First-principles data

Formula; Symmetry; Case; Theory; Result; observed
LaH2F; P6/mmm, No. 191; O at the H position, doped with 12.5% oxygen; PBEsol; "length of lattice vector a 4.179 angstrom; lattice parameter c 4.613 angstrom; mean distance between the dopant and its 6 nearest neighbours 2.399 angstrom; volume change per atom 1.968 %"; -
CuInSSe; P3m1, No. 156; -; PBEsol; "length of lattice vector a 3.993 angstrom; lattice parameter c 6.545 angstrom; density 5.317 g/cm^3; avg. NN distance rNN 2.377 angstrom; average bond length from In to its 4 closest atoms 2.560 angstrom"; -
Fe4Pt5Ni7; Cmm2, No. 35; -; PBEsol; "length of lattice vector a 7.241 angstrom; cell parameter along the b axis 7.414 angstrom; lattice parameter c 7.330 angstrom"; -
BaAuAs; P63/mmc, No. 194; Y at the Ba position, 1 out of 8; PBEsol; "length of lattice vector a 4.517 angstrom; lattice parameter c 8.834 angstrom; mean distance between the dopant and its 12 nearest neighbours 3.320 angstrom; volume change per atom -3.123 %"; -
In2PAs; P3m1, No. 156; -; PBEsol; "length of lattice vector a 4.213 angstrom; lattice parameter c 6.925 angstrom; density 5.234 g/cm^3; avg. NN distance rNN 2.567 angstrom; shortest interatomic distance 2.550 angstrom"; -
15R-ZnS; R3m, No. 160; -; PBEsol; "length of lattice vector a 3.787 angstrom; lattice parameter c 46.48 angstrom; density 4.205 g/cm^3; avg. NN distance rNN 2.320 angstrom; shortest interatomic distance 2.319 angstrom"; "a = 3.82, c = 46.8 Å (15R, hexagonal axes); ZnS (phase not stated): density = 4.09 g/cm³ (298 K, CVD)"
SnBiSbTe4; R3m, No. 160; -; rev-vdW-DF2; "length of lattice vector a 4.407 angstrom; lattice parameter c 41.67 angstrom; density 6.822 g/cm^3; avg. NN distance rNN 3.102 angstrom; mean interlayer spacing ⟨d⟩ 13.89 angstrom"; -
Pb2WMoO8; C2, No. 5; In at the Pb position (site 1 of 2), 1 out of 4; PBE; "length of lattice vector a 7.736 angstrom; cell parameter along the b axis 12.22 angstrom; lattice parameter c 5.456 angstrom; mean distance between the dopant and its 8 nearest neighbours 2.629 angstrom; volume change per atom -1.770 %"; -
BaFe2Al9; P6/mmm, No. 191; Cu at the Fe position, doped with 25% copper; PBEsol; "length of lattice vector a 7.946 angstrom; lattice parameter c 3.951 angstrom; mean distance between the dopant and its 9 nearest neighbours 2.521 angstrom; volume change per atom 0.689 %"; -
HgTl2C2; P-3m1, No. 164; -; rev-vdW-DF2; "length of lattice vector a 3.559 angstrom; lattice parameter c 8.542 angstrom"; -
In2PBi; R3m, No. 160; -; PBEsol; "length of lattice vector a 4.418 angstrom; lattice parameter c 22.03 angstrom; density 6.281 g/cm^3; avg. NN distance rNN 2.637 angstrom; shortest interatomic distance 2.542 angstrom"; -
MgZn5S3Te3; Pm, No. 6; Ga at the Zn position (site 2 of 5), 1 out of 10; r2SCAN; "length of lattice vector a 7.137 angstrom; cell parameter along the b axis 4.126 angstrom; lattice parameter c 10.11 angstrom; mean distance between the dopant and its 4 nearest neighbours 2.598 angstrom; volume change per atom 1.552 %"; -
Mg3Zn5S8; Pm; Cd substituting for Zn (site 5 of 5), 1 in 10; r2SCAN; "length of lattice vector a 6.763 angstrom; cell parameter along the b axis 3.897 angstrom; lattice parameter c 12.75 angstrom; mean distance between the dopant and its 4 nearest neighbours 2.515 angstrom; volume change per atom 1.677 %"; -
AgAl6; C2/m, No. 12; Pb at the Al position (next to 2 Ag and 10 Al), doped with 4.17% lead; PBEsol; "length of lattice vector a 9.208 angstrom; cell parameter along the b axis 4.080 angstrom; lattice parameter c 6.371 angstrom; mean distance between the dopant and its 12 nearest neighbours 3.010 angstrom; volume change per atom 3.500 %"; -
Sc3In2N5; -; slab cut parallel to the (100) plane, thickness ≈ 9 Å, indexed as {211} in the underlying cubic cell; PBEsol; "length of lattice vector a 3.216 angstrom; cell parameter along the b axis 7.820 angstrom; avg. NN distance rNN 2.093 angstrom; height difference Δz between the highest and lowest atoms 8.191 angstrom"; -
Mo4SSe7; P3m1, No. 156; As at the Se position (site 7 of 7), 1 out of 21; PBE+D3(BJ); "length of lattice vector a 3.261 angstrom; lattice parameter c 25.10 angstrom; mean distance between the dopant and its 3 nearest neighbours 2.531 angstrom; volume change per atom -0.481 %"; -
zinc-blende SiGe; F-43m, No. 216; -; r2SCAN; "length of lattice vector a 5.544 angstrom; density 3.926 g/cm^3; avg. NN distance rNN 2.401 angstrom; average bond length from Ge to its 4 closest atoms 2.401 angstrom"; -
W2MoS6; Cm, No. 8; -; PBE+D3(BJ); "length of lattice vector a 12.18 angstrom; cell parameter along the b axis 3.156 angstrom; lattice parameter c 9.456 angstrom"; -
InGaAl2O6; Cm; -; PBEsol; "length of lattice vector a 12.44 angstrom; cell parameter along the b axis 3.083 angstrom; lattice parameter c 5.838 angstrom"; -
NbW2Mo2C5; P3m1, No. 156; -; r2SCAN; "length of lattice vector a 2.936 angstrom; lattice parameter c 14.20 angstrom"; -
β-Nb2N; -; B at the N position (site 2 of 2), doped with 16.7% boron; PBEsol; "length of lattice vector a 5.309 angstrom; lattice parameter c 4.952 angstrom; mean distance between the dopant and its 6 nearest neighbours 2.208 angstrom; volume change per atom 1.959 %"; -
Nb2CN; P-3m1, No. 164; -; PBEsol; "length of lattice vector a 3.013 angstrom; lattice parameter c 5.429 angstrom"; -
PbSb2O6-type CaSb2O6; -; N at the O position, doped with 16.7% nitrogen; r2SCAN; "length of lattice vector a 5.308 angstrom; lattice parameter c 5.038 angstrom; mean distance between the dopant and its 2 nearest neighbours 2.074 angstrom; volume change per atom 2.100 %"; -
Al2PSb; R3m, No. 160; -; PBEsol; "length of lattice vector a 4.105 angstrom; lattice parameter c 20.24 angstrom"; -